{"formula": "In4Al2P5As", "sg": "Cm", "xc": "vdW-DF2", "calculated largest energy gap near the Fermi level [eV]": 0.983, "calculated HOMO-LUMO gap [eV]": 0.983}
{"formula": "Sc4InAlN6", "sg": "P3m1", "case": "P substituting for N (site 1 of 6), 1 in 24", "xc": "HISS", "calculated largest energy gap near the Fermi level [eV]": 1.605, "calculated HOMO-LUMO gap [eV]": 1.605}